DFT results

Calculations on CNb<sub>2</sub>Pd (#166) with PBEsol yield a computed energy band gap of 0.00 eV.